Simulation summary

Compound & Symmetry & System & Functional & Result \\
\hline
lithium niobate-type ZnGeO$_3$ & - & (11$\bar{2}$0) plane strained biaxially by -1.6% & r2SCAN & atomic volume 9.3 Å³ per atom \\
double perovskite Ba$_2$YSbO$_6$ & Fm$\bar{3}$m & - & HSE06 & strong-absorption onset (α = 10 μm⁻¹) 6.880 eV; R(589 nm) 9.718 %; RI at 589 nm 1.906; k (589 nm) 0.000; RI at 193 nm 2.405; k (193 nm) 0.059 \\
LaErAg$_2$Si$_2$ & P$\bar{3}$m1 & - & r2SCAN & atomic volume 22.0 Å³ per atom \\
DyCuPb & F-43m & - & PBEsol & Debye characteristic temperature from elastic data 203.9 K \\
Ag$_2$BiPO$_6$ & C2/m & - & HSE06 & atomic volume 14.3 Å³ per atom \\
PdAgSn$_6$ & R$\bar{3}$ & - & PET-OMat-S (machine-learned potential) & modulus of rigidity (Hill average) 13.41 GPa; Young's modulus (Voigt–Reuss–Hill average) 37.06 GPa; elastic stiffness constant C$_{11}$ 76.69 GPa; elastic stiffness constant C$_{12}$ 54.35 GPa; elastic stiffness constant C$_{13}$ 34.43 GPa; elastic stiffness constant C$_{33}$ 74.74 GPa \\
Sn$_3$S$_5$Te & P3m1 & - & r2SCAN+rVV10 & D(E) averaged from about 0.2 eV below to about 0.2 eV above E$_F$ 0.166 states/eV per atom \\
ordered In$_{0.5}$Ga$_{0.25}$Al$_{0.25}$N & Amm2 & +0.5% [100] uniaxial strain & r2SCAN & strong-absorption onset (α = 10 μm⁻¹) 2.813 eV; R(589 nm) 19.45 %; RI at 589 nm 2.538; k (589 nm) 0.293; RI at 193 nm 2.390; k (193 nm) 1.213 \\